Formula; Space group; Case; Functional; Static dielectric constant
YGaCO; R-3m; -3% axial strain in the [1-100] direction; DFT (r2SCAN); 18.9